Simulation summary

According to harmonic transition-state theory on rev-vdW-DF2, the loss of one F atom from adsorbed IrF₆ to the Ir(111) surface, leaving IrF₅* and F*, at a CO precoverage of 5.8 per nm² (1.03 nm² of surface per periodic cell) (remark: this method missed its lab check on clean surfaces' barriers; may be too fast, as any rise to the separated fragments isn't counted) has a base-10 logarithm of the forward reaction rate constant in s⁻¹ at 200 °C of 11.6, a base-10 logarithm of the forward reaction rate constant in s⁻¹ at 300 °C of 11.9, a base-10 logarithm of the forward reaction rate constant in s⁻¹ at 400 °C of 12.0 and a log10 γ (reaction probability per gas-phase collision with the surface, no blocking by the layer, 300 °C) of 0.0.
At the PBEsol on HSE06 geometries level, Sb(Y) in C-type Y₂O₃ (charge +1, spin 1/2, on the Y site with 6 O at a mean 2.28 Å, about C3 symmetry, nucleus: Y with 6 O at 2.27 to 2.31 Å, 5.3 Å from the atom with the most spin, mean of 3 alike) (remark: this charge is never the stable one) shows a ∫(ρ↑ − ρ↓) dV over the atom's Voronoi cell of 0.001 electrons.
According to BEEF-vdW on rev-vdW-DF2 geometries, an ordered monolayer of the thiol C12H23F3S (R-SH → RS* + ½ H2, R = 12,12,12-trifluorododecyl) on pristine Pt(111) (remark: this kind of calculation missed its lab check) has a coverage Γ of lowest E per molecule (tested at 3.75, 4.28 and 5) of 3.75 molecules/nm².
At the r2SCAN+rVV10 level, the band of the N-C stretch of CH2 bonded to C and N (mixed with the N-C stretch of CH3 bonded to N; the higher in wavenumber of 2 such; 3 modes per cell) at the reacting site after the step N-H* + Hf(NEtMe)4 → N-Hf(NEtMe)3* + HNEtMe on β-Si₃N₄(0001) covered with NH₂ (6.0 nm⁻²) and NH (6.0 nm⁻²) (cell covering 1.5 square nanometres) (remark: not checked against measurements; the product may have lower forms) shows an infrared band strength per cell for out-of-plane polarisation of 11 km/mol.
According to r2SCAN+rVV10, the band of the skeletal bend at C bonded to three C and N (mixed with the rock of CH3 bonded to C; the 2nd highest in wavenumber of 3 such; one mode per cell) at the reacting site before the step O-H* + O-SiH2(NHtBu)* → (O)2SiH2* + tBuNH2 (earlier: SiH2(NHtBu)2 binds at O-H and loses NHtBu as tBuNH2) on amorphous InGaZnO4 with 6.9 OH per nm² (1.2 nm² cell) (remark: not checked against measurements; one small patch, and a learned potential made the glass) has an infrared band strength per cell for out-of-plane polarisation of 0.0 km/mol.
According to HISS, Li on Ga's site in zinc-blende GaP [F-43m] (net spin 1 μB at charge -1 and 0 μB at charge -2) (remark: from an extrapolated curve; such barriers missed their lab check, and real ones can be far lower) has an activation barrier for capture of an electron at charge -1, Marcus model of 1.95 eV, a ΔEb for hole capture, q = -2 (classical, from potential energy curves along the configuration coordinate) of 0.18 eV and an Eb (Marcus), hole capture, q = -2 of 0.06 eV.
At the r2SCAN+rVV10 level, the ligand transfer Cl* + SiI(CH3)3 → I* + SiCl(CH3)3, which hands I to a top Cu atom (originally bonded to 3 Cl) on CuCl(110) (1.60 nm² cell) (remark: the whole slab distorted, so it may not be the real surface) shows a Bader charge on the reacting Cu atom in the transition state of 0.55 e, a Bader charge on the reacting Cl atom in the transition state of -0.64 e, a Bader charge on the reacting Si atom in the transition state of 2.69 e and a Bader charge on the reacting I atom in the transition state of -0.38 e.
According to PBEsol on r2SCAN geometries, dissolved Pt in Ni3Si [Pm-3m] (rich limits set by the pure elements or spontaneous vacancies, ignoring other compounds) (remark: the same calculation in r2SCAN missed its lab check; this route is in doubt) has an equilibrium Ea for Ni-vacancy-assisted diffusion from the ground-state site, Ni-rich of 2.76 eV and a Q (V_Ni mechanism, equilibrium, Si-rich, from the most stable site) of 2.05 eV.
At the r2SCAN+rVV10 level, Ge(100)-(2×1) with singly H-capped dimer atoms and 6.3 O/nm² adsorbed (simulation cell with a 1.28 nm² cross-section parallel to the surface) (remark: a rebuilt layer, which a real surface needn't reach) shows an initial mean Bader charge of surface Ge later bonded to 2 added O of 0.31 e, a mean net atomic charge (Bader) after modification, surface Ge with 2 added O neighbors of 1.27 e, a mean Ge–Ge back-bond length before modification, for back bonds that stay intact, surface Ge bonded to 2 of the added O of 2.447 Å and a post-modification average Ge–Ge back-bond distance (unbroken bonds) at surface Ge sites with 2 added O of 2.442 Å.
At the rev-vdW-DF2//r2SCAN+rVV10 level, the etch step *W + *OH + HBr(g) → *W-Br + H2O(g) (HBr turning OH into H2O; once the site has reacted with 1 HBr) on clean (001)-oriented slab of monoclinic WO₃ (simulation cell with a 1.08 nm² cross-section parallel to the surface) (remark: not checked against measurements) shows a binding energy of the reactant on the surface before reaction (negative if bound) of -0.50 eV, a net reaction energy including product desorption, relative to the separated reactants of 0.38 eV and a reaction energy from the separated reactants to the adsorbed products, before desorption of -0.64 eV.
According to harmonic transition-state theory on RPBE//rev-vdW-DF2, the reaction Si3H8* → SiH3SiHSiH3* + H* on Si-terminated Mo3Si(110) precovered with 3.7 N(CH3)2 per nm² (1.35 nm² cell) (remark: the layer rearranges into a higher form than its reference, and a lower one may exist; the search may have missed a lower arrangement of the layer) has a log10 γ (reaction probability per gas-phase collision with the surface, no blocking by the layer, 300 °C) of -6.0.
According to r2SCAN, Cd on Ga's site next to interstitial F in wurtzite GaN [P63mc] (charge -1, C1 but nearly Cs symmetry, local vibrational mode: the 2nd highest of 8, mostly of atoms other than the defect's F) has a harmonic ¹⁴N → ¹⁵N isotope shift for an N atom 2.33 Å from the defect F atom of -19.2 cm^-1.